First-principles data

| crystal | space group | case | observed | theory | remark | result |
|---|---|---|---|---|---|---|
| ErOBr | #129 | - | - | HSE06+D3 | - | D_calc 7.73 g/cc; decomposition energy ΔEd (compound minus competing phases) -99 meV/atom |
| Nd₃Mg₃AgCd₂ | #189 | - | - | DFT-r2SCAN | 4f moments left out; the magnetic order is undecided | net magnetic moment μ 0.18 Bohr magnetons per atom |
| orthorhombic lithium thioindate | - | - | - | DFT-r2SCAN | - | high-frequency dielectric constant ε∞ (r2SCAN) 4.58 |
| SrTiV₃O₁₀ | #2 | - | - | r2SCAN+U | the magnetic order is undecided | net magnetic moment μ 0.07 Bohr magnetons per atom |
| Zr8C3N4 | C2/m | - | - | phonons alone in r2SCAN, at 300 K | - | r2SCAN electron mean free path at 300 K 10.6 nm |
| Ag3ZrTe4 | P-43m | (311) surface | - | DFT-r2SCAN | - | γ_surf 0.37 J/m^2 |
| Sr3WO6 | P21/c | - | - | a calculation of effective masses (r2SCAN on HSE06's structure, without spin-orbit coupling) | - | abs(Ec↑ − Ec↓) 0.00 eV; energy separation to the next conduction band at the CBM 0.25 eV; minimum splitting between the top two valence bands near the VBM 0.00 eV; lowest hole effective mass in any crystal direction 4.31 m_0; mh* along the heaviest direction 9.47 m_0; splitting between the spin-up and spin-down valence band maxima 0.00 eV |
| CoSc7Cl12 | R-3 | - | - | DFT-HSE06 | - | computed Eg^dir 0.60 eV |
| ordered Mg₀.₂Zn₀.₈Se | #156 | - | - | r2SCAN's bands fitted to HSE06's (with spin-orbit coupling) | - | Eg of the adopted band structure in HSE06 with spin-orbit interaction 2.38 eV |
| Zn3Te2Se | Imm2 | temperature: 300 | - | Boltzmann equation in r2SCAN+rVV10 | - | directionally averaged lattice thermal conductivity κL at 300 K from the r2SCAN phonon BTE 11.85 W m⁻¹ K⁻¹; lowest directional κL at 300 K (r2SCAN, phonon BTE) 11.44 W m⁻¹ K⁻¹; ratio of largest to smallest principal lattice thermal conductivity at 300 K from the phonon Boltzmann equation at the r²SCAN level 1.07; mean relative spectral width of the phonon modes at 300 K from Boltzmann transport theory at the r²SCAN level 0.97 %; wave-like tunneling fraction of the lattice thermal conductivity at 300 K from the Boltzmann transport equation with r2SCAN 0.78 % |
| ZrBi | #63 | - | - | Eliashberg theory (on r2SCAN's linear response, with PBEsol's spin-orbit correction) | - | λ⟨ω²⟩ (r2SCAN, with any SOC correction) 96 meV²; logarithmic average phonon frequency ω_log in r2SCAN, including any spin-orbit correction 11.9 meV |
| Th₃Bi₂As | #164 | - | - | r2SCAN+rVV10 | - | G-modulus 34 GPa; Young's modulus (Y) 90 GPa |
| CuSn₂As₃ | #9 | - | - | DFT-r2SCAN | - | percentage of the positive CTE contribution offset by negative-Grüneisen modes at 300 K (r2SCAN) 16 %; r2SCAN full-QHA average linear CTE at 300 K 7.5 ppm/°C; (∂T/∂P)_S at 300 K (r2SCAN) 4.22 K/GPa |
| Ni₃O(OH)₄ | #62 | (101) facet | - | DFT-r2SCAN | - | E_vac − E_VBM 3.08 eV |
| YAlTeO₆ | #149 | - | - | DFT-HSE06 | - | computed E_gap 5.50 eV |
| TaNb3In2C2 | P3m1 | - | - | r2SCAN, for the best-conducting or the mean polarisation | above a zero of ε1 at 0.82 eV that is too damped to count | lowest plasmon energy for the electric field along the most conductive direction or averaged over directions 17.65 eV |
| K3TiS3 | C2/m | - | - | r2SCAN+rVV10 | - | E_f -1.52 eV/atom |
| AgInGeSe₄ | #82 | - | - | r2SCAN+rVV10 | with a line 83% as strong at 209 cm⁻¹ | strongest IR peak wavenumber 264 cm-1 |
| germanium telluride (GeTe) | #62 | - | GeTe (R3m): density = 6.14 g/cm³, cohesive energy = 589 kJ/mol (heats of formation) | r2SCAN+rVV10 | - | D_calc 5.87 g/cc; decomposition energy ΔEd (compound minus competing phases) 57 meV/atom; cohesive energy 3.29 eV/atom |
| Bi2O2S | Pnnm | - | - | r2SCAN+rVV10 | - | net magnetic moment μ 0.00 Bohr magnetons per atom |
| Y6C2O2N | C2/m | - | - | Boltzmann equation in the hybrid HSE06 | - | relative weight of the Wigner coherence term in κ_lat at 300 K (BTE with the HSE06 hybrid functional) 3.49 %; phonon ⟨Γ/ω⟩ at 300 K (HSE06, BTE) 1.74 % |
| KAgCd | #74 | - | - | r2SCAN with the coupling to phonons | - | electronic specific heat coefficient γ calculated with r2SCAN 2.32 mJ/(mol K²) |
| ordered Ga₀.₂Al₀.₈Sb | #160 | temperature: 300 | - | Boltzmann equation in r2SCAN | - | directionally averaged lattice thermal conductivity κL at 300 K from the r2SCAN phonon BTE 38.18 W m⁻¹ K⁻¹; minimum over directions of the r2SCAN lattice thermal conductivity (LTC) at 300 K 28.82 W m⁻¹ K⁻¹; ratio of largest to smallest principal lattice thermal conductivity at 300 K from the phonon Boltzmann equation at the r²SCAN level 1.49; mean relative spectral width of the phonon modes at 300 K from Boltzmann transport theory at the r²SCAN level 0.27 %; wave-like tunneling fraction of the lattice thermal conductivity at 300 K from the Boltzmann transport equation with r2SCAN 0.25 % |
| Ca₃Pt₇Si₄ | #12 | - | - | r2SCAN, from the optical spectrum | - | plasma frequency of the conduction electrons 2.95 eV |